DFT results

We ran rSCAN on Hf4IrRh3As4 (P-43m) and found that its electron effective mass m* is 0.15 m_0.

When LaLuSe3 (Pnma) is calculated with DFT (PBEsol) (remark: doubtful), the electron effective mass m* is 0.90 m_0.

We ran HSE06+D3(BJ) on C4H5BrN2O (P-1) and found that its electron effective mass m* is 3.16 m_0.

We ran GLLB-SC on PbMg2SeTe2 (Cm) and found that its electron effective mass m* is 0.66 m_0.

We ran WC on TiSiC2 (P6_3mc) (on the lattice of HfSiC2) and found that its electron effective mass m* is 0.80 m_0.

We ran DFT (PBEsol) on Tl2H4AsPO8 (C2) (on the lattice of Cs2H4AsPO8) and found that its electron effective mass m* is 1.36 m_0.

We ran HSEsol on Ga2STe2 (Imm2) (remark: doubtful) and found that its electron effective mass m* is 0.30 m_0.

We ran DFT (LDA) on cubic perovskite lead zirconium oxide and found that its electron effective mass m* is 0.26 m_0.